## Y4CdAs4S (space group R3m, No. 160), +1% strain applied along the [0001] axis
PET-OMat-S (machine-learned potential) results
volume: 32.7 A^3/atom

## Ti2CN (space group Pmmm, No. 47), chemically ordered, P4/mmm
GFN1-xTB (tight binding) results
volume: 9.5 A^3/atom